crystal, space group, case, method, remark, result
scandium (Sc), "P6_3/mmc, hexagonal", slip by 1/3[2-1-10] on (0001), RPBE on r²SCAN geometries, not checked against measurements, γ_us (normal and lateral relaxation) 229 mJ/m²
GaN, P63mc, "slip by 1/3[-12-10] on (10-10), between atomic planes 1.83 Å apart, under 2% compressive biaxial strain in the plane", PBEsol on r²SCAN geometries, not checked against measurements, unstable stacking fault energy γ_usf with relaxation only normal to the slip plane 2192 mJ/m²
indium phosphide (InP), "F-43m, cubic", "slip by 1/2[110] on (001), slip between atomic layers separated by 1.48 Å", PBEsol on r²SCAN geometries, not checked against measurements, unstable stacking fault energy γ_usf with relaxation only normal to the slip plane 1705 mJ/m²
BAs, F-43m, "slip by 1/2[1-10] on (111), in the shuffle set, with 2×10²⁰ free holes per cm³", DFT (r2SCAN), not checked against measurements, "unstable stacking fault energy γ_usf with relaxation only normal to the slip plane 3112 mJ/m²; fractional slip displacement at the energy maximum, relaxed only along the plane normal 0.5; ideal shear strength (atoms relaxed only normal to the slip plane) 32.19 GPa"
Mg, P63/mmc, slip by 1/3[-12-10] on (10-11), LDA on r²SCAN geometries, not checked against measurements, γ_us (normal and lateral relaxation) 306 mJ/m²
Si, Fd-3m, "slip by 1/6[11-2] on (111), in the glide set, with 2×10²⁰ free holes per cm³", LDA on r²SCAN geometries, not checked against measurements, unstable stacking fault energy γ_usf with relaxation only normal to the slip plane 1735 mJ/m²; GSFE at full slip (normal relaxation only) 32.2 mJ/m²
cobalt disilicide (CoSi2), "Fm-3m, cubic", "slip by 1/2[1-10] on (111), glide between the more closely spaced pair of atomic layers, 0.77 Å apart", RPBE on r²SCAN geometries, not checked against measurements, unstable stacking fault energy γ_usf with relaxation only normal to the slip plane 2689 mJ/m²
MoC, P-6m2, slip by 1/3[11-20] on (0001), RPBE on r²SCAN geometries, not checked against measurements, γ_us (normal and lateral relaxation) 2034 mJ/m²
InN, P63mc, "slip by 1/3[2-1-10] on (0001), in the shuffle set", DFT (r2SCAN), not checked against measurements, "unstable stacking fault energy γ_usf with relaxation only normal to the slip plane 1506 mJ/m²; fractional slip displacement at the energy maximum, relaxed only along the plane normal 0.5; ideal shear strength (atoms relaxed only normal to the slip plane) 13.89 GPa"
titanium diboride (TiB2), "P6/mmm, hexagonal", "slip by 1/3[11-2-3] on (01-11), slip between atomic layers separated by 1.35 Å", LDA on r²SCAN geometries, not checked against measurements, unstable stacking fault energy γ_usf with relaxation only normal to the slip plane 4609 mJ/m²
purple plague (AuAl2), "Fm-3m, cubic", "slip by [100] on (001), slip between atomic layers separated by 1.50 Å", PBEsol on r²SCAN geometries, not checked against measurements, unstable stacking fault energy γ_usf with relaxation only normal to the slip plane 1356 mJ/m²
molybdenum phosphide (MoP), "P-6m2, hexagonal", slip by 1/3[11-20] on (0001), PBEsol on r²SCAN geometries, not checked against measurements, unstable stacking fault energy γ_usf with relaxation only normal to the slip plane 2618 mJ/m²